Simulation summary

[r2SCAN+U+rVV10] Pb3TiO4 (Pm): calculated density = 8.86 g/cm³, decomposition energy ΔEd (compound minus competing phases) = 75 meV atom⁻¹, DOS at the Fermi level = 0.10 per eV per atom